Calculated properties

Calculations on Nb-O bond breaking by HF₂⁻(aq) in Nb₂O₅ modeled as a NbO(OH)₂-ONbO(OH)₂ cluster (3 additional explicit water molecules, 1 M etchant, pathway in which the metal first binds the incoming group) with ωB97M-V/SMD//B3LYP-D4 (remark: this method missed its lab check; includes the metal's uptake of water; the metal may hold too few waters; forms with a further bridge, which can be much lower, were left out) yield a reactant complex (RC) electronic energy relative to infinitely separated reactants of -117.0 kJ/mol, an electronic energy of the first transition state (Nb–F bond formation with hydrogen transfer) with respect to the isolated reactants of -112.6 kJ/mol, an electronic energy of transition state 2, where the niobium–fluorine bond forms, relative to infinitely separated reactants of -143.8 kJ/mol and a ΔE$_{elec}$ of the product complex vs. separated reactants of -162.1 kJ/mol.

Calculations on the hydrolytic cleavage by H$_3$O⁺(aq) of the Si–O bond in Si(OH)$_3$-OH (with 4 extra explicit water molecules and 1 M etchant, via an associative route) with ωB97M-V/SMD//B3LYP-D4 (remark: this method missed its lab check; probably too high, as the hydronium must stay beside the bond) yield a reactant complex (RC) electronic energy relative to infinitely separated reactants of -43.5 kJ/mol, an electronic energy of the first transition state (Si–O bond formation with hydrogen transfer) with respect to the isolated reactants of 4.9 kJ/mol, an adduct-intermediate electronic energy measured from the reactants at infinite separation of -7.3 kJ/mol, an E$_{el}$(TS2, Si–O breaking and 2 H transfers) − E$_{el}$(separated reactants) of 1.4 kJ/mol and a ΔE$_{elec}$ of the product complex vs. separated reactants of -42.7 kJ/mol.

With ωB97M-V/SMD//B3LYP-D4, we obtain for the aqueous cleavage of the Si-Si bond of Si(SiH3)F2-SiH3 (a cluster model of silicon) by water (2 further explicit waters, in pure water, associative path) (remark: this method missed its lab check) a reactant complex (RC) electronic energy relative to infinitely separated reactants of -33.0 kJ/mol, an electronic energy of the first transition state (Si–O bond formation with hydrogen transfer) with respect to the isolated reactants of 12.1 kJ/mol, an adduct-intermediate electronic energy measured from the reactants at infinite separation of -21.5 kJ/mol, a ΔE(TS2) relative to separated reactants, Si-Si bond cleavage with 2 H transfers of 40.6 kJ/mol and a ΔE$_{elec}$ of the product complex vs. separated reactants of -146.1 kJ/mol.

Calculations on the aqueous cleavage of the Si-H bond of SiH2(NH2)-H (a cluster model of hydrogen-rich nitride or polysilazane) by HF (with 3 extra explicit water molecules and 1 M etchant, via an associative route) with ωB97M-V/SMD//B3LYP-D4 (remark: this method missed its lab check) yield a reactant complex (RC) electronic energy relative to infinitely separated reactants of -35.6 kJ/mol, a ΔE$_{elec}$ of TS1 (Si-F formation) vs. separated reactants of -31.0 kJ/mol, an electronic energy of adduct IM1 with respect to the separated reactants of -103.2 kJ/mol, an electronic energy of transition state 2, where the silicon–oxygen bond forms, relative to infinitely separated reactants of -53.6 kJ/mol, an INT2 (adduct) electronic energy relative to infinitely separated reactants of -64.7 kJ/mol and an electronic energy of the third transition state relative to the separated reactants (Si-H breaks and 3 H transfers) of -4.3 kJ/mol.